First-principles data

Q: What does r2SCAN give for TaCrSi in P-62m?
A: The EFG V_zz (Ta) is 14.7 ×10²¹ V/m², the asymmetry parameter η of the Ta EFG tensor is 0.12, the absolute value of eQV_zz/h at the tantalum nucleus is 1128 MHz, the frequency of the uppermost Ta NQR line is 241 MHz, the EFG V_zz (Cr) is 3.11 ×10²¹ V/m² and the asymmetry parameter η of the Cr EFG tensor is 0.54.